Computed values

Within r2SCAN, Sc2RuRh (P4/mmm, #123) is found to have an interband contribution to ε2 at 0.5 eV of 44, an interband contribution to ε2 at 0.75 eV of 32, an interband contribution to ε2 at 1 eV of 21, an interband contribution to ε2 at 1.25 eV of 16, an interband contribution to ε2 at 1.5 eV of 13 and an interband contribution to ε2 at 2 eV of 10. Within r2SCAN, K2YbHgF6 (C2) is found to have a net magnetic moment μ of 0.00 μB/atom. Al2O3 (Cmc21, #36) was studied in r2SCAN, where its electron effective mass along [001] equals 0.43 m_e, its electron mass parallel to the b-axis equals 0.46 m_e and its electron m* (∥ a) equals 0.50 m_e. C12H12CoN2O6V2 (P-1, #2) was studied in r2SCAN+rVV10, where its shortest H–C bond length equals 1.08 Å, its shortest N–C bond length equals 1.34 Å, its C–C nearest-neighbor distance equals 1.38 Å, its shortest V–O bond length equals 1.61 Å and its shortest Co–O bond length equals 1.93 Å.